DFT results

crystal, case, functional, remark, "core-level Hf 4f7/2 binding energy (from the vacuum level of the adsorbate-free surface, calibrated to one measured line) [eV]"
"hydroxylated monoclinic HfO2(-111), with 2.3 terminal OH and 2.3 bridging OH per nm²", "surface Hf atom (bonded to 5 O, and to C of the adsorbate; 1.8 Å below the adsorbate-free surface's top heavy atom) beside intact adsorbed CH2, coverage 0.76 per nm²", HSE06 ΔSCF on r²SCAN+rVV10 geometries, "its lab check passed, but had no case like this; its calibration, in a metal, may not carry over; at best metastable, as a reacted form is lower; a bond of the surface opens; less sure for a transition metal in a compound", 21.02